Calculated properties

Formula; Space group; Case; Method; Remark; Result
BaPdSi3; I4mm; crystal structure from r2SCAN; HSE06 + Boltzmann transport with a constant relaxation time; the same calculation in r2SCAN missed its lab check on Hall coefficients for a constant mean free path; "weak-field ordinary Hall coefficient at 295 K with the magnetic field along the a axis 2.01 ×10⁻¹⁰ m³/C; low-field ordinary Hall coeff. (295 K, B ∥ c, n-type negative) 2.92 ×10⁻¹⁰ m³/C; low-field ordinary Hall constant at 295 K, averaged over field directions (positive if hole-like) 2.31 ×10⁻¹⁰ m³/C"
gas-phase reaction TeMePh → TeMe + Ph; -; -; a collision-limit estimate on CCSD(T)//PBE0-D3(BJ); "not checked against measurements; spin-orbit coupling is treated only roughly"; "log10 of the upper-bound first-order rate constant (s⁻¹) in the high-pressure limit at 200 °C -11.1; log10 of the upper-bound first-order rate constant (s⁻¹) in the high-pressure limit at 300 °C -6.0; log10 of the upper-bound first-order rate constant (s⁻¹) in the high-pressure limit at 400 °C -2.4"
CH3NC(CH2)N(ads) → CH2NC(CH2)N(ads) + H(ads) on Si-terminated NiSi2(111); -; -; harmonic transition-state theory on RPBE//rev-vdW-DF2; -; "log10 of the forward rate constant in s⁻¹ at 200 °C 1.6; log10 of the forward rate constant in s⁻¹ at 300 °C 3.6; log10 of the forward rate constant in s⁻¹ at 400 °C 5.0; log10 k_b (s⁻¹ per site, unit coverages) at 300 °C 7.7"
gas-phase reaction CoCp2 → Co + [CH]1[CH][CH][CH]([CH]2[CH][CH][CH][CH]2)[CH]1; -; -; optB88-vdW//PBE0-D3(BJ); "not checked against measurements; a ground state's spin is unsure"; heat of reaction, ΔH, at 298 K 481.6 kJ/mol
a single Mo adatom on one layer of pseudomorphic Ag on W(110); -; -; r²SCAN+rVV10; "not checked against measurements; the clean slab's structure differs between functionals; the added element's arrangement is assumed"; ΔE_hop, easy direction 0.187 eV
C2H6 on Al-terminated Al3Ti(110); -; -; detailed balance with unit sticking on r²SCAN+rVV10//rev-vdW-DF2; the same calculation in rev-vdW-DF2 missed its lab check on binding energies; "desorption rate constant at 200 °C, log10(k/s⁻¹) 12.0; desorption rate constant at 300 °C, log10(k/s⁻¹) 12.1; desorption rate constant at 400 °C, log10(k/s⁻¹) 12.2"
bare r-TiO2(110) (r = rutile); -; etch step CCl4(g) → CCl2 (on 1 O) + 2 Cl (each on 1 Ti) (CCl4 breaking its C-Cl bond), A = 1.15 nm² per surface cell; HSE06-D3(BJ)//r²SCAN+rVV10; "not checked against measurements; sensitive to the slab's thickness; the saddle may be that of another motion"; "intrinsic activation energy (relative to the adsorbed reactant) 1.32 eV; energy of the transition state relative to the isolated reactants 0.50 eV; reverse reaction barrier 3.31 eV; overall energy barrier (largest energy rise from any state to any later state) 1.32 eV"
gaseous MnOCl⁻; -; sextet, anion of: chlorooxomanganese; ωB97X-D3(BJ); -; zero-point vibrational energy (ZPVE) 0.084 eV
TaN; P-6m2; free-standing 2.16 nm thick (0001) film, 15 atomic layers, both faces Ta-terminated, 300 K, current along [1-100]; PBEsol + non-self-consistent spin-orbit coupling on rescaled r²SCAN geometries; "not checked against measurements; functionals differ widely on its moments"; "ballistic-limit G/W 8.37 G₀/nm; G_ballistic/A 0.301 ×10¹⁵ S/m²; conductance per unit cross section relative to bulk in the ballistic limit 15.9; conductivity relative to bulk at the same constant relaxation time 15.3"
clean molybdenum (110) surface; -; "MoO2Cl2 adsorbed on a full inhibitor layer of pyrrole (bound by pyrrole → C4H4N* + ½ H2; 4.6 per nm²), less one molecule per cell,, slab cell with a surface area of 1.54 nm²"; transition-state theory on rev-vdW-DF2//r²SCAN+rVV10; "not checked against measurements; the inhibitors move aside, over an unknown barrier; with estimated vibrations"; "Arrhenius activation energy E_a,des for desorption of the intact molecule, T = 400 °C 3.85 eV; log10 of the first-order rate constant for molecular desorption in s⁻¹ at 250 °C -18.9; log10 of the first-order rate constant for molecular desorption in s⁻¹ at 400 °C -10.6; log10 of the first-order rate constant for molecular desorption in s⁻¹ at 550 °C -5.4"
SiCl4 adsorbed on TiN(111), with a full layer of O in the places of the next N, and H on one O in three; -; coverage 1.08 per nm², intact; r²SCAN+rVV10; an idealized termination; "surface distortion energy 0.00 eV; E_def(adsorbate) 0.00 eV; interaction energy of the deformed adsorbate and surface -0.52 eV; nonlocal dispersion contribution to the adsorption energy -0.36 eV; zero-point energy change upon adsorption (ΔZPE) 0.01 eV; maximum harmonic frequency of the adsorbate 610 cm⁻¹"
ZrCl4 adsorbed at the bare (110) facet of In0.5Ga0.5As; -; associative (non-dissociative) adsorption at 0.69 nm⁻²; RPBE-D3//r²SCAN+rVV10; "the same calculation in r2SCAN+rVV10 missed its lab check; the alloy is an ordered stand-in"; E_slab+ads − E_slab − E_ads,free -1.01 eV
Mo3Se4; R-3; r2SCAN structure; r²SCAN + Boltzmann transport with a constant relaxation time; this method missed its lab check on Hall coefficients for a constant mean free path; "weak-field ordinary Hall coefficient at 295 K with the magnetic field along the a axis 17.5 ×10⁻¹⁰ m³/C; low-field ordinary Hall coeff. (295 K, B ∥ c, n-type negative) 34.1 ×10⁻¹⁰ m³/C; low-field ordinary Hall constant at 295 K, averaged over field directions (positive if hole-like) 23.1 ×10⁻¹⁰ m³/C"
first transition state in the aqueous cleavage of the Si-O bond of Si(OH)3-OSiH3 (a cluster model of SiO2) by acid hydrolysis with H3O⁺; -; "1 further explicit water, etchant at 1 mol/L, associative path; at this point: Si-O forms and H transfer"; B3LYP-D4/C-PCM; -; "internuclear distance of the scissile Si–O bond to the leaving group 1.757 angstrom; abs(ν_imag) 416 cm⁻¹; r(Si–O, forming) 2.113 angstrom; angle between the incoming and leaving groups at the reaction center 178 deg"
α-Al2O3; R-3c; Hg on Al's site, charge -1, atom: O with 3 Al at 1.80 to 1.91 Å, 1 Hg at 2.08 Å and 1 O at 2.32 Å, 2.1 Å from the defect; r²SCAN; -; "ground-state Bader charge of O -1.51 e; defect-induced change in the Bader charge on oxygen 0.16 e"
AlN(10-10), starting from the clean surface, with 4.3 N per nm² each exchanged for 3 Cl; -; reaction N(surface) + 3 HCl(g) → 3 Cl(surface) + NH3(g), A = 0.93 nm² per surface cell; r²SCAN+rVV10; "not checked against measurements; a rebuilt layer, which a real surface needn't reach"; "ΔE_r averaged over coverage from 0 to this value -3.75 eV; average reaction energy from 3.2 per nm² to this coverage -1.95 eV"
ilmenite-type SrZrO3; -; stress-free; LDA; "not checked against measurements; the ilmenite-type cell's phonons weren't tested"; excess energy over the perovskite form 352.8 meV per formula unit
4H-silicon carbide; P63mc; Ir interstitial, overall spin moment 1 μB when the defect charge is +2, 0 μB when it is +1, metastable arrangement when it is +1; HSE06 + one-dimensional multiphonon theory; "one charge is never the lowest (negative U); a lower electronic state was found; such values missed their lab check badly, and real capture can be far faster"; "direct nonradiative multiphonon hole capture cross section at room temperature, initial charge state +1 1.6e-20 cm²; direct nonradiative multiphonon hole capture cross section at T = 150 K, initial charge state +1 9.3e-22 cm²; direct nonradiative multiphonon hole capture cross section at T = 450 K, initial charge state +1 9.4e-20 cm²; hole capture coefficient C_p at room temperature by direct multiphonon capture, initial charge state +1 1.5e-13 cm³/s; E_a of the hole-capture cross-section σ_p(T) around 300 K (initial charge state q = +1) 0.11 eV"
gaseous RhH(PF3)3; -; name: hydridotris(trifluorophosphine)rhodium; binary-encounter-Bethe (BEB) theory on Hartree-Fock orbitals with an ωB97M-V threshold; "not checked against measurements; Hartree-Fock's electronic state may differ from DFT's"; "k_iz (Maxwellian, T_e = 2 eV) 2.7e-16 m³/s; k_iz (Maxwellian, T_e = 3 eV) 2.1e-15 m³/s; k_iz (Maxwellian, T_e = 5 eV) 1.5e-14 m³/s; k_iz (Maxwellian, T_e = 10 eV) 9.3e-14 m³/s"
isolated Cs⁰–Hf⁰ atom pair; -; unrestricted formalism, lowest electronic state obtained; scalar-relativistic r²SCAN; -; "⟨S²⟩ at 0.9 Å 0.76; ⟨S²⟩ at 1 Å 0.76; ⟨S²⟩ at 1.1 Å 0.76; ⟨S²⟩ at 1.2 Å 0.77; ⟨S²⟩ at 1.3 Å 3.77; ⟨S²⟩ at 1.4 Å 8.77"
formation of Ta(CH3C(CH2)CH3)I4* and H* from Ta(CH3CH(CH2)CH3)I4* on the Al-terminated (110) facet of Al3Ta; -; -; harmonic transition-state theory on optB88-vdW//rev-vdW-DF2; the same calculation in rev-vdW-DF2 missed its lab check on barriers; "log10 of the forward rate constant in s⁻¹ at 200 °C 1.6; log10 of the forward rate constant in s⁻¹ at 300 °C 3.6; log10 of the forward rate constant in s⁻¹ at 400 °C 5.1; log10 k_b (s⁻¹ per site, unit coverages) at 300 °C 8.8"
the gas-phase ion-pair formation e⁻ + COCl2 → CCl2⁺ + O⁻ + e⁻; -; -; PBE0-D3(BJ)//ωB97X-D3(BJ); not checked against measurements; reaction threshold energy from thermochemistry at 0 K 14.85 eV
O at the Σ7 (321)[-111] symmetric tilt grain boundary in fcc Ir; -; one solute atom per 0.83 nm²; r²SCAN; only its sign was checked against measurements; "ΔW_sep per solute atom (Rice-Wang), as-cleaved solute site, negative for embrittlement -2.19 eV; areal change in separation energy caused by the solute, with no solute rearrangement to other sites on the fracture surface -0.42 J m⁻²"
isolated Zr⁰–Ta⁰ atom pair; -; lowest state found, referenced to the free atoms; scalar-relativistic CCSD(T); not checked against measurements; "E_int at R = 0.4 Å 6747.3 eV; E_int at R = 0.45 Å 4742.2 eV; E_int at R = 0.5 Å 3351.0 eV; E_int at R = 0.6 Å 1750.4 eV; E_int at R = 0.7 Å 992.6 eV; E_int at R = 0.8 Å 589.9 eV"